Simulation summary

compound, system, theory, remark, "lowest segregation energy, referenced to a substitutional site in bulk Mo (negative values favour segregation) [eV]"
Mg at the Σ3 (110) twist grain boundary in bcc Mo, one solute atom per 0.84 nm², RPBE, the same calculation in r2SCAN missed its lab check, 0.05